Calculations on Lu4Bi3 (space group I-43d, cubic) with r²SCAN+rVV10 yield a mean atomic volume of 27.2 Å3/atom.

With r2SCAN meta-GGA, we obtain for ThRhAs (space group P63mc, hexagonal) a mean atomic volume of 20.9 Å3/atom.